Simulation summary

compound & symmetry & method & result \\
\hline
W3MoAl & C2/m, #12 & DFT-r2SCAN & absorptive part of the interband relative permittivity at 3 eV 24; absorptive part of the interband relative permittivity at 5 eV 19 \\
NiRhPt2 & P4/mmm, #123 & DFT-r2SCAN & absorptive part of the interband relative permittivity at 0.5 eV 114; absorptive part of the interband relative permittivity at 0.75 eV 83; absorptive part of the interband relative permittivity at 1 eV 56; absorptive part of the interband relative permittivity at 1.25 eV 44; absorptive part of the interband relative permittivity at 1.5 eV 37; absorptive part of the interband relative permittivity at 2 eV 24 \\